Calculated properties

When ZrTiSe3Te (Cm, #8) ((100) in-plane biaxial strain of -2%) is calculated with HSE06, the calculated band gap is 0.00 eV.